Calculated properties

With r2SCAN+rVV10, we obtain for MoF6 adsorbed on a full inhibitor layer of ethanol (bound by EtOH → C2H5O* + ½ H2; 6.7 per nm²) on bare TiN(100) surface (cell footprint 1.78 nm²) (remark: not checked against measurements; it binds more strongly between the inhibitors; its electronic state is in doubt; the adsorbed precursor is ionized, so this holds only at about one per cell) a molecular adsorption energy, E(surface + molecule) − E(surface) − E(molecule) of -1.58 eV.
With DFT (r2SCAN), we obtain for low-density a-InGaZnO$_4$ (4.75 g/cm³) with interstitial O (site of a peroxide dumbbell at defect charge 0, one O lying 1.92 Å from Zn and 2.20 Å from In, its partner 2.14 and 2.31 Å from two In atoms) (remark: a learned potential made the glass; not checked against measurements, and a related check on crystals missed; the RPA puts such levels lower in energy; one site in one model; includes a lasting rearrangement of the glass) a transition level ε(0/2-) measured down from the CBM of 0.67 eV.
With B2GP-PLYP-D3(BJ)//ωB97X-D3(BJ), we obtain for gaseous CuF(OH) (name: fluoro(hydroxo)copper) (remark: not checked against measurements; the double hybrid and the other functionals disagree; an electronic state is unsure) a VDE (anion) of 3.86 eV.
Calculations on the product complex of the gas-phase reaction Si(CH3)3(OCH3) + Si(NH2)4 → Si(CH3)3(NHSi(NH2)3) + CH3OH (singlet; second reactant: a molecular model of an amino group; surface modeled: silicon nitride) with ωB97X-D3(BJ) yield a relative entropy at 298 K and 1 bar (vs. separated reactants) of -157.4 J/(mol K) and a net Hirshfeld charge on the first reactant moiety of -0.05 e.
Calculations on P on Si's site next to interstitial H in beta-Si3N4 in P63/m (charge -1, spin 1/2, about C1 symmetry, nucleus: N with 2 Si at 1.65 to 1.66 Å, 2.51 Å from the atom with the most spin) with hybrid DFT (HSE06) (remark: this charge is never the stable one) yield a site-projected net spin of p character (PAW sphere) of 0.056 electrons.
Calculations on a C atom (in a molecule with no bond to the surface; bonded to 3 H and N; one of 2 alike) of intact adsorbed SiMe3(NMe2) on Si(100)-(2×1), with one OH and one H on each dimer, and every OH on the same side of the row (coverage 0.85 per nm²) with r2SCAN ΔSCF on r2SCAN+rVV10 geometries (remark: not checked against measurements) yield a C 1s core-level shift (CLS) from the C site with 3 H and one N as nearest neighbors in an isolated DMATMS molecule of -0.79 eV, a ΔBE_initial(C 1s) vs. C bonded to 3 H and N in SiMe3(NMe2)(g) of 0.46 eV and a C 1s binding energy shift due to final-state screening (reference: carbon attached to 3 H and one N in an isolated SiMe3(NMe2) molecule) of -1.25 eV.
With RPBE + a wind-force scattering model, we obtain for the migration of a substitutional Ag impurity atom into a neighboring V_Rh in rhodium in Fm$\bar{3}$m (hop length 2.69 Å, hop vector (0, 0.5, 0.5) in units of the lattice vectors a, b, c) (remark: the same calculation in r2SCAN missed its lab check; the calculated sign isn't robust; its sign is often wrong in transition metals) a wind effective charge–resistivity product K for current along the hop direction (negative if the atom is pushed with the electrons) of 0.000 uOhm cm.
Calculations on a Se-for-C substitution ($\mathrm{Se_{C}}$) in beta-silicon carbide (net charge +1, 1 unpaired e⁻, 1E20 defects/cc, free-carrier scattering omitted) with HSE06 (partly with r2SCAN force constants) + T-matrix and Boltzmann transport (remark: the same calculation in r2SCAN missed its lab check on dopants that give free carriers; the defect's scattering is probably a little low; leaves out scattering by the defect's spin or reorientation; may not be converged in the phonon mesh) yield a lattice contribution to thermal conductivity at 300 K including boundary scattering with L$_b$ = 20 nm of 30.0 W/(m·K), a lattice contribution to thermal conductivity at 300 K including boundary scattering with L$_b$ = 100 nm of 64.2 W/(m·K) and a lattice contribution to thermal conductivity at 300 K including boundary scattering with L$_b$ = 1000 nm of 105 W/(m·K).
Calculations on single Sr atom on free-standing graphene with a six-atom vacancy (one ring removed) whose 6 edge atoms are each terminated by one H with RPBE on r2SCAN+rVV10 geometries (remark: the same calculation in r2SCAN+rVV10 missed its lab check) yield an E$_{sheet}$ + E$_{free}$ atom − E$_{sheet}$+atom at the most stable site of 0.47 eV, a relative energy of the permeation transition state (reference: isolated atom) of 1.15 eV, a most favorable site energy, adatom on the perfect sheet as reference of -0.11 eV and an energy at the top of the pass-through path measured from the adatom state on the pristine monolayer of 1.51 eV.
With PBEsol on rescaled r2SCAN geometries (VASP), we obtain for Ti on Ru's site at the intrinsic stacking fault on (111) in Ru in Fm-3m (remark: not checked against measurements) a segregation energy at the site closest to the fault plane (negative = bound) of 0.135 eV and an E$_{seg}$ at the most stable site near the fault, negative for binding of -0.066 eV.
Calculations on wurtzite AlN with 16.7% Gd on the cation sublattice ((0001)-oriented film at +1% epitaxial strain, biaxial, one Al$_{40}$Gd$_8$N$_{48}$ special quasirandom structure, uniform switching through the hexagonal layered (h-BN-type) phase) with r2SCAN+rVV10 (remark: this method missed its lab check; real films switch at far lower fields) yield a forward intrinsic coercive field (maximum-slope estimate from the switching path) of 31.6 MV/cm and an intrinsic switching field from the maximum slope of the energy path, backward of 31.0 MV/cm.
Calculations on the solute Ag on the (111) surface of Ni in Fm-3m (unreconstructed, with the B step (close-packed, with a triangular microfacet), on the vicinal (332) surface with terraces 11.3 Å wide, one Ag per 7.3 Å of step, with Ag in place of a top-layer Ni atom at the step's foot) with r2SCAN+rVV10 on rescaled PBEsol geometries yield a μ(Ag) of 0.0 Bohr magnetons.
Calculations on the reaction [S]* + Hf(OtBu)4 → OtBu* + [S]Hf(OtBu)3* (Hf(OtBu)4 = tetrakis(tert-butoxo)hafnium) at a full inhibitor layer of butanethiol (bound by BuSH → C4H9* + S* + ½ H2; 2.7 per nm²), less one molecule per cell, on W(110) (clean surface) (lateral cell area 1.48 nm², under 10 Pa of gas) with transition-state theory on rev-vdW-DF2//r2SCAN+rVV10 (remark: not checked against measurements; from a constrained structure, not a true saddle; with estimated vibrations) yield a log10 of the rate constant from the adsorbed state in s⁻¹ at 250 °C of -2.1.
Calculations on the aqueous complexation reaction [Ru(H$_2$O)$_6$]³⁺ + C$_3$H$_5$O$_3$⁻ = [Ru(C$_3$H$_5$O$_3$)(H$_2$O)$_4$]²⁺ + 2 H$_2$O (ligand, in any protonation state: L-lactate) with PBE0-D3(BJ)/SMD//B3LYP-D4 with no outer waters (remark: the same calculation in ωB97M-V/SMD missed its lab check; the method's mean absolute error on like measurements is 8.8 log units) yield a decadic logarithm of the complexation constant at 25 °C of 14.9.
Calculations on an In atom (bonded to 5 O at 2.04 to 2.26 Å) in amorphous In-Ga-Zn oxide (In:Ga:Zn = 3:1:2) (defect-free, quenched sample 4) with DFT (r2SCAN) (remark: such values missed their lab check, which had only other elements; a learned potential made the glass; the sign means little, as η is near 1) yield a ¹¹⁵In quadrupole coupling C_Q (eQV_zz/h) of 227 MHz and a quadrupolar asymmetry of 0.95.
With B2GP-PLYP-D3(BJ)//ωB97X-D3(BJ), we obtain for gaseous MoCl3I (name: trichloroiodomolybdenum) (remark: not checked against measurements; probably a little low, as the bonds to iodine come out too short) a VEA of 1.93 eV and a VDE (anion) of 3.27 eV.